DFT results

rock-salt ThN (Fm-3m, cubic) by r2SCAN+rVV10 → mass density 11.93 g/cm³, cohesive energy 7.42 eV/atom, electronic density of states at the Fermi level N(E<sub>F</sub>) 0.50 per eV per atom [experiment: density = 11.909 g/cm³ (NaCl-type, 298 K, X-ray density), cohesive energy = 1426 kJ/mol (heats of formation)]
Pb (Fm-3m) by DFT (r2SCAN) → mass density 11.04 g/cm³, energy relative to competing phases -2 meV/atom, cohesive energy 2.82 eV/atom, electronic density of states at the Fermi level N(E<sub>F</sub>) 0.49 per eV per atom [experiment: density = 11340 kg/m³ (sheet), cohesive energy = 2.03 eV per atom (298 K)]
HgMoO<sub>4</sub> (C2/c, monoclinic) by r2SCAN+D4 → mass density 7.35 g/cm³, energy relative to competing phases -66 meV/atom
Na<sub>2</sub>SnCl<sub>6</sub> (R3, rhombohedral) by r2SCAN+rVV10 → mass density 2.73 g/cm³, energy relative to competing phases 11 meV/atom, cohesive energy 3.16 eV/atom
LiPdTe (F-43m, cubic) by r2SCAN+rVV10 → mass density 6.83 g/cm³, energy relative to competing phases 72 meV/atom, cohesive energy 3.55 eV/atom, electronic density of states at the Fermi level N(E<sub>F</sub>) 0.49 per eV per atom
CsY2Te3 (P63/mmc) by DFT-PBE → mass density 5.27 g/cm³, cohesive energy 4.10 eV/atom, electronic density of states at the Fermi level N(E<sub>F</sub>) 0.51 per eV per atom
Ir2Ga2B (Immm) by DFT (r2SCAN) → mass density 12.82 g/cm³, energy relative to competing phases 105 meV/atom, cohesive energy 5.54 eV/atom, electronic density of states at the Fermi level N(E<sub>F</sub>) 0.29 per eV per atom
half-Heusler NiZnSb by DFT (r2SCAN) → mass density 8.03 g/cm³, energy relative to competing phases -31 meV/atom, cohesive energy 3.13 eV/atom, electronic density of states at the Fermi level N(E<sub>F</sub>) 0.36 per eV per atom
Li<sub>2</sub>RaBaH<sub>6</sub> (Fm-3m, cubic) by DFT (r2SCAN) → mass density 4.76 g/cm³, energy relative to competing phases 3 meV/atom, cohesive energy 2.66 eV/atom
As<sub>2</sub>O<sub>5</sub> (P2<sub>1</sub>2<sub>1</sub>2<sub>1</sub>, orthorhombic) by DFT (r2SCAN) → mass density 4.45 g/cm³, energy relative to competing phases -144 meV/atom, cohesive energy 4.06 eV/atom [experiment: cohesive energy = 4.0329 eV per atom (0 K); As2O5 (phase not stated): density = 4.32 g/cm³ (described as amorphous powder)]
ZrRhP (Pnma, orthorhombic) by DFT (r2SCAN) → mass density 8.15 g/cm³, energy relative to competing phases -187 meV/atom, cohesive energy 6.23 eV/atom, electronic density of states at the Fermi level N(E<sub>F</sub>) 0.08 per eV per atom
Ba<sub>2</sub>Pt (R-3m, rhombohedral) by DFT (r2SCAN) → mass density 5.66 g/cm³, energy relative to competing phases -37 meV/atom, cohesive energy 3.97 eV/atom, electronic density of states at the Fermi level N(E<sub>F</sub>) 0.45 per eV per atom
TlBaBiF<sub>6</sub> (Cmcm, orthorhombic) by DFT (r2SCAN) → mass density 6.69 g/cm³, energy relative to competing phases 49 meV/atom, cohesive energy 4.26 eV/atom
Ni<sub>2</sub>Cu<sub>5</sub>Zn<sub>4</sub> (Immm, orthorhombic) by DFT (r2SCAN) → mass density 8.89 g/cm³, energy relative to competing phases 15 meV/atom, cohesive energy 3.28 eV/atom, electronic density of states at the Fermi level N(E<sub>F</sub>) 0.30 per eV per atom
carobbiite (KF) by r2SCAN+rVV10 → mass density 2.62 g/cm³, energy relative to competing phases -562 meV/atom, cohesive energy 3.87 eV/atom [experiment: density = 2.526 g/cm³ (rock salt, X-ray density), cohesive energy = 731 kJ/mol (heats of formation)]
Nb3Mo2Si3 (P63/mcm) by DFT (r2SCAN) → mass density 7.48 g/cm³, energy relative to competing phases 72 meV/atom, cohesive energy 6.11 eV/atom, electronic density of states at the Fermi level N(E<sub>F</sub>) 0.78 per eV per atom
TlGaF<sub>4</sub> (Pnma, orthorhombic) by r2SCAN+rVV10 → mass density 6.88 g/cm³, energy relative to competing phases -34 meV/atom, cohesive energy 4.16 eV/atom
CaBi<sub>2</sub>ThO<sub>6</sub> (P-1, triclinic) by DFT (r2SCAN) → mass density 7.85 g/cm³, energy relative to competing phases 80 meV/atom, cohesive energy 5.45 eV/atom
PaON (Pnma, orthorhombic) by DFT (r2SCAN) → mass density 11.46 g/cm³, cohesive energy 7.46 eV/atom
LaRu<sub>2</sub> (P6<sub>3</sub>/mmc, hexagonal) by DFT-PBE → mass density 9.89 g/cm³, energy relative to competing phases 14 meV/atom, cohesive energy 6.03 eV/atom, electronic density of states at the Fermi level N(E<sub>F</sub>) 1.11 per eV per atom
NaLi<sub>2</sub>As (P6<sub>3</sub>/mmc, hexagonal) by DFT (r2SCAN) → mass density 2.77 g/cm³, energy relative to competing phases 96 meV/atom, cohesive energy 2.41 eV/atom
antiperovskite K<sub>3</sub>OBr by DFT (r2SCAN) → mass density 2.53 g/cm³, energy relative to competing phases 2 meV/atom, cohesive energy 2.85 eV/atom
Li<sub>2</sub>Lu<sub>2</sub>Cu<sub>2</sub>P<sub>3</sub> (P-3m1, trigonal) by DFT (r2SCAN) → mass density 6.94 g/cm³, energy relative to competing phases 134 meV/atom, cohesive energy 4.25 eV/atom, electronic density of states at the Fermi level N(E<sub>F</sub>) 0.15 per eV per atom
ZrPd9H (Amm2), no spin by DFT (r2SCAN) → mass density 11.13 g/cm³, cohesive energy 4.43 eV/atom, electronic density of states at the Fermi level N(E<sub>F</sub>) 0.682 per eV per atom
HfRh3B (Pm-3m) by r2SCAN+rVV10 → mass density 12.13 g/cm³, energy relative to competing phases 51 meV/atom, cohesive energy 6.90 eV/atom, electronic density of states at the Fermi level N(E<sub>F</sub>) 0.02 per eV per atom
monoclinic Rb<sub>2</sub>MoO<sub>4</sub> by DFT (r2SCAN) → mass density 3.88 g/cm³, energy relative to competing phases -152 meV/atom, cohesive energy 4.92 eV/atom [experiment: density = 3.85 g/cm³]
Cs<sub>2</sub>Li<sub>3</sub>YO<sub>4</sub> (Ibam, orthorhombic) by DFT-PBE → mass density 4.18 g/cm³, energy relative to competing phases 77 meV/atom, cohesive energy 4.24 eV/atom
TbSc2Ni3Sb3 (Imm2) by DFT (r2SCAN) → mass density 7.47 g/cm³, energy relative to competing phases 14 meV/atom
BaSrSb (I4/mmm, tetragonal) by DFT (r2SCAN) → mass density 4.67 g/cm³, energy relative to competing phases -11 meV/atom, cohesive energy 3.23 eV/atom, electronic density of states at the Fermi level N(E<sub>F</sub>) 0.22 per eV per atom
Rh<sub>3</sub>AsTe<sub>3</sub> (Cm, monoclinic) by DFT-PBE → mass density 8.59 g/cm³, energy relative to competing phases 80 meV/atom, cohesive energy 4.27 eV/atom, electronic density of states at the Fermi level N(E<sub>F</sub>) 0.45 per eV per atom
Ni<sub>2</sub>ZnGe<sub>2</sub> (P-3m1, trigonal) by DFT (r2SCAN) → mass density 7.95 g/cm³, energy relative to competing phases 26 meV/atom, cohesive energy 3.91 eV/atom, electronic density of states at the Fermi level N(E<sub>F</sub>) 0.23 per eV per atom
B19 VPt, NM calculation by r2SCAN+rVV10 → mass density 14.71 g/cm³, cohesive energy 6.13 eV/atom, electronic density of states at the Fermi level N(E<sub>F</sub>) 0.91 per eV per atom